Calculated properties

1. LuBi₃O₆ in P2/c: DFT-r2SCAN ρ_calc 8.81 g cm⁻³, decomposition energy (negative if stable) 30 meV atom⁻¹, E_coh per atom 4.72 eV/atom